crystal & symmetry & case & theory & remark & formation energy [eV] \\
\hline
Sc3Ag3InSe8 & R-3m, rhombohedral & neutral Sc_i, 30-atom cell, from the pure elements & PET-MAD-S 1.6 (machine-learned potential) & - & -4.02 \\
CrFeNi6 & P4/mmm, tetragonal & neutral Ni_Fe, 32-atom cell, from the pure elements & r2SCAN meta-GGA & - & 0.84 \\
In6N5As & Cm, monoclinic & neutral V_N (site 2 of 3), 36-atom cell, from the pure elements & r2SCAN+D3(BJ)-ATM+SOC & doubtful: it includes the strain energy of another functional's geometry & 1.34 \\
AgAuAl2O4 & P-6m2, hexagonal & neutral V_Ag, 32-atom cell, from the pure elements & GGA-PBEsol & - & 0.49 \\